Calculated properties

PET-MAD-S 1.6 (machine-learned potential) gives TiLuO3Cl in C2/m, #12 (-0.8% biaxial strain in the (010) plane) an atomic volume of 14 A^3/atom.
GGA-PBEsol gives YNa2Se2F in Cmmm, #65 a polycrystalline transverse sound velocity of 2.606 km/s and a Debye temperature from elastic constants of 301.2 K.
GGA-PBE gives ZrHfSi2O8 in I-4m2, #119 a calculated minimum direct energy gap of 5.017 eV.
GGA-PBEsol gives TaNbO5 in Pm (+2% biaxial strain in the (001) plane) (remark: doubtful) a hole effective mass (harmonic mean over directions) of 2.211 m_0 and an elastic strain energy of 15.46 meV/atom.
PET-OMat-S (machine-learned potential) predicts that AlB2-type TaB2 in P6/mmm (+1.5% biaxial strain in the (0001) plane) (remark: without LO-TO splitting) has a highest-frequency Γ mode without LO–TO splitting of 722 cm^-1.
PW91 predicts that CuCsI3 in P6_3/mmc, #194 (remark: doubtful: it includes the strain energy of another functional's geometry) has an E_form of -0.8 eV atom⁻¹.
GGA-PBE gives Mo2Pt3Pd in Pmm2 (+1% biaxial strain in the (001) plane) a density of states within about 0.2 eV of the Fermi energy of 0.636 states/eV per atom.
CHGNet 0.3.0 (machine-learned potential) predicts that Ti3WCN3 in P3m1, #156 (+1.5% uniaxial strain along [11-20]) has an elastic strain energy of 1.594 meV/atom and a uniaxial stress σ (positive in tension) of 3.323 GPa.
SevenNet-l3i5 (machine-learned potential) predicts that CrMoB4 in P6/mmm, #191 (+2.25% uniaxial strain along [1-100]) has an atomic volume of 8 A^3/atom.
GW (G₀W₀@PBEsol) gives Al3GaP4 in P-43m (-1.6% biaxial strain in the (111) plane) a calculated Eg of 2.1 eV.
MACE-MPA-0 (machine-learned potential) gives Ti3Co3Ge2Si in P-62m (-4.5% biaxial strain in the (0001) plane) an atomic volume of 13 A^3/atom.
GGA-PBEsol gives SrPbTi2O6 in Pmm2 a Voigt–Reuss–Hill shear modulus of 74.34 GPa, a polycrystalline Young's modulus (Hill) of 186.6 GPa, a Poisson's ratio (Voigt–Reuss–Hill average) of 0.255, a longitudinal acoustic velocity (polycrystalline average) of 5.823 km/s and a polycrystalline transverse sound velocity of 3.340 km/s.